cubic MgO6Ra2Se [Fm-3m, no. 225]
functional: HSE06
lowest Γ-point phonon frequency excluding acoustic modes (imaginary reported as negative): 110.1 cm⁻¹

rhombohedral Bi4CdGa4Te [R3m, no. 160]
functional: MACE-MPA-0 (machine-learned potential)
lowest Γ-point phonon frequency excluding acoustic modes (imaginary reported as negative): 21.23 cm⁻¹

Ba2LaNbO6 [I4/m]
functional: r2SCAN
lowest Γ-point phonon frequency excluding acoustic modes (imaginary reported as negative): -43.89 cm⁻¹

rhombohedral CaRhZn2 [R3m, no. 160]
functional: PBEsol
lowest Γ-point phonon frequency excluding acoustic modes (imaginary reported as negative): 63.94 cm⁻¹
ρ_ph(300 K) in the ab plane: 21.42 micro-ohm cm
phonon-limited resistivity along the c axis at room temperature: 67.37 micro-ohm cm
λ: 0.554
electron MFP at room temperature: 5.511 nm

tetragonal MgPd2Pt [P4/mmm, no. 123], (001) plane strained biaxially by +1%
functional: vdW-DF-cx
lowest Γ-point phonon frequency excluding acoustic modes (imaginary reported as negative): 123.3 cm⁻¹

tetragonal ordered In0.5Al0.5P [I-42d, no. 122], (001) plane strained biaxially by -3%
functional: r2SCAN
lowest Γ-point phonon frequency excluding acoustic modes (imaginary reported as negative): 82.33 cm⁻¹

InNZr2 MAX phase, (11-20) plane strained biaxially by -1%
functional: r2SCAN
lowest Γ-point phonon frequency excluding acoustic modes (imaginary reported as negative): 68.41 cm⁻¹

tetragonal Ba2Zn [I4/mcm, no. 140]
functional: HSE06
lowest Γ-point phonon frequency excluding acoustic modes (imaginary reported as negative): 37.82 cm⁻¹

tetragonal AlCaIr2Ta [I-4m2, no. 119]
functional: SOGGA11
lowest Γ-point phonon frequency excluding acoustic modes (imaginary reported as negative): 118.9 cm⁻¹

trigonal CoFe2 [P-3m1, no. 164], (0001) plane strained biaxially by +3%
functional: PBEsol
lowest Γ-point phonon frequency excluding acoustic modes (imaginary reported as negative): 190.0 cm⁻¹

tetragonal BaEu4Li [P4/mmm, no. 123]
functional: r2SCAN
lowest Γ-point phonon frequency excluding acoustic modes (imaginary reported as negative): 27.23 cm⁻¹

tetragonal Ca2Ge2La4NO [I4/mmm, no. 139]
functional: PET-OMat-S (machine-learned potential)
lowest Γ-point phonon frequency excluding acoustic modes (imaginary reported as negative): -26.75 cm⁻¹